Ru2CuNiAl4 (space group P4mm, #99) by r²SCAN+rVV10 => D(E) averaged from about 0.2 eV below to about 0.2 eV above E_F 0.430 states/eV per atom
face-centered cubic ruthenium by GW (G₀W₀@PBE) => D(E) averaged from about 0.2 eV below to about 0.2 eV above E_F 1.039 states/eV per atom, Fermi-surface average of v_F 6.725 10⁵ m/s
CaMn2O3 (space group Cmmm, #65), on the lattice of CaCu2O3 by BEEF-vdW => D(E) averaged from about 0.2 eV below to about 0.2 eV above E_F 0.355 states/eV per atom, spin polarization near the Fermi level -46.53 %, maximum site-projected spin moment 3.185 Bohr magnetons
inverse perovskite Sc3InN, +1% uniaxial strain along [001] by mBEEF => D(E) averaged from about 0.2 eV below to about 0.2 eV above E_F 0.501 states/eV per atom, energy relative to the unstrained structure 0.900 meV per atom, uniaxial stress σ (positive in tension) 1.963 GPa
NbW4Mo2 (space group Cm, #8), -1.5% biaxial strain in the (001) plane by DFT (PBEsol) => D(E) averaged from about 0.2 eV below to about 0.2 eV above E_F 0.433 states/eV per atom, energy relative to the unstrained structure 11.70 meV per atom, average in-plane stress (tensile positive) -7.510 GPa
NbMo6 (space group R-3m, #166), +2.4% biaxial strain in the (0001) plane by TPSS => D(E) averaged from about 0.2 eV below to about 0.2 eV above E_F 0.550 states/eV per atom
Li3SbTe4 (space group Cmmm, #65) by r2SCAN meta-GGA => D(E) averaged from about 0.2 eV below to about 0.2 eV above E_F 0.208 states/eV per atom
V2NiRh (space group Cmcm), +2% uniaxial strain along [100] by DFT (PBEsol) => D(E) averaged from about 0.2 eV below to about 0.2 eV above E_F 1.103 states/eV per atom, energy relative to the unstrained structure 1.912 meV per atom, uniaxial stress σ (positive in tension) 2.628 GPa
NiCu6 (space group C2/m, #12), +1.5% uniaxial strain along [010] by DFT (PBEsol) => D(E) averaged from about 0.2 eV below to about 0.2 eV above E_F 0.429 states/eV per atom, energy relative to the unstrained structure 1.125 meV per atom, uniaxial stress σ (positive in tension) 2.041 GPa
Pt5NiSnSi2 (space group I-4m2, #119) by vdW-DF2 => D(E) averaged from about 0.2 eV below to about 0.2 eV above E_F 0.319 states/eV per atom
Hf2Mn (space group C2/m, #12), on the lattice of Hf2Mo by HSE12s => D(E) averaged from about 0.2 eV below to about 0.2 eV above E_F 0.727 states/eV per atom, spin polarization near the Fermi level -0.95 %, maximum site-projected spin moment 4.069 Bohr magnetons
Mo3CrN4 (space group R-3m, #166) by WC (remark: doubtful) => D(E) averaged from about 0.2 eV below to about 0.2 eV above E_F 0.609 states/eV per atom, maximum site-projected spin moment 2.567 Bohr magnetons
YTi2As3 (space group I4/mmm, #139), on the lattice of YSc2As3 by r2SCAN meta-GGA => D(E) averaged from about 0.2 eV below to about 0.2 eV above E_F 0.933 states/eV per atom
Cu2Bi (space group P63/mmc), on the lattice of Cu2In by DFT (PBEsol) => D(E) averaged from about 0.2 eV below to about 0.2 eV above E_F 0.337 states/eV per atom
PtAl4Pb (space group P4/mmm, #123) by DFT-LDA => D(E) averaged from about 0.2 eV below to about 0.2 eV above E_F 0.282 states/eV per atom
AgScInAl (space group Pmmm, #47), -1.5% uniaxial strain along [010] by DFT (PBEsol) => D(E) averaged from about 0.2 eV below to about 0.2 eV above E_F 0.519 states/eV per atom, Fermi-surface average of v_F 6.142 10⁵ m/s, energy relative to the unstrained structure 1.450 meV per atom, uniaxial stress σ (positive in tension) -1.564 GPa
Mg6MnAs2 (space group P-62m, #189), +1.5% uniaxial strain along [0001] by HSE06 hybrid DFT => D(E) averaged from about 0.2 eV below to about 0.2 eV above E_F 0.197 states/eV per atom, spin polarization near the Fermi level -75.41 %, maximum site-projected spin moment 4.248 Bohr magnetons
Ti2CoPtSi2 (space group R3m, #160) by DFT (PBEsol) => D(E) averaged from about 0.2 eV below to about 0.2 eV above E_F 0.652 states/eV per atom
Ni5Ag4 (space group I4/mmm) by r2SCAN meta-GGA => D(E) averaged from about 0.2 eV below to about 0.2 eV above E_F 0.946 states/eV per atom, spin polarization near the Fermi level -66.70 %, maximum site-projected spin moment 0.618 Bohr magnetons
CaAs (space group P63/mmc, #194), started as NiAs type by DFT (PBEsol) => D(E) averaged from about 0.2 eV below to about 0.2 eV above E_F 0.699 states/eV per atom, Fermi-surface average of v_F 5.012 10⁵ m/s, total energy with respect to the P-62m structure 296.3 meV per atom
Nb5Mo3 (space group P4/mmm, #123), -2.4% uniaxial strain along [001], other dimensions held by r2SCAN meta-GGA => D(E) averaged from about 0.2 eV below to about 0.2 eV above E_F 0.779 states/eV per atom, energy relative to the unstrained structure 11.87 meV per atom, uniaxial stress σ (positive in tension) -8.956 GPa
Zr2ZnC (space group P63/mmc, #194) by r2SCAN meta-GGA => D(E) averaged from about 0.2 eV below to about 0.2 eV above E_F 0.658 states/eV per atom
AgCu5 (space group R32, #155) by OFR2 => D(E) averaged from about 0.2 eV below to about 0.2 eV above E_F 0.328 states/eV per atom
SrAl2SnO6 (space group P4/mmm, #123) by rSCAN => D(E) averaged from about 0.2 eV below to about 0.2 eV above E_F 0.177 states/eV per atom
FeB-type titanium monoboride by optB88-vdW => D(E) averaged from about 0.2 eV below to about 0.2 eV above E_F 0.530 states/eV per atom
ThCr2Ge2 (space group I4/mmm) by r2SCAN meta-GGA => D(E) averaged from about 0.2 eV below to about 0.2 eV above E_F 0.378 states/eV per atom, maximum site-projected spin moment 3.298 Bohr magnetons
Co5CuP (space group P4/mmm, #123) by HSE06 hybrid DFT => D(E) averaged from about 0.2 eV below to about 0.2 eV above E_F 0.297 states/eV per atom, spin polarization near the Fermi level -25.11 %, maximum site-projected spin moment 2.090 Bohr magnetons
PbZnSSe (space group R-3m, #166) by DFT (PBEsol) => D(E) averaged from about 0.2 eV below to about 0.2 eV above E_F 0.038 states/eV per atom
MgVRh2 (space group Fm-3m, #225) by BLYP => D(E) averaged from about 0.2 eV below to about 0.2 eV above E_F 1.214 states/eV per atom, Fermi-surface average of v_F 1.731 10⁵ m/s, spin polarization near the Fermi level 69.42 %, maximum site-projected spin moment 0.817 Bohr magnetons
Ca2MgAu2 (space group Immm) by HSE06 hybrid DFT => D(E) averaged from about 0.2 eV below to about 0.2 eV above E_F 0.413 states/eV per atom, shear modulus (VRH average) 15.47 GPa, Hill Young's modulus E_H 41.99 GPa, Poisson's ratio (Voigt–Reuss–Hill average) 0.357, longitudinal wave velocity of the polycrystalline aggregate 3.239 km/s, polycrystalline transverse sound velocity 1.528 km/s
Sr2CdGeN (space group P21/m, #11), -3% biaxial strain in the (001) plane by r2SCAN meta-GGA => D(E) averaged from about 0.2 eV below to about 0.2 eV above E_F 0.408 states/eV per atom, average in-plane stress (tensile positive) -3.341 GPa
Fe4Co2PdNi3 (space group Amm2, #38) by DFT (PBEsol) => D(E) averaged from about 0.2 eV below to about 0.2 eV above E_F 0.757 states/eV per atom, spin polarization near the Fermi level -51.48 %, maximum site-projected spin moment 2.738 Bohr magnetons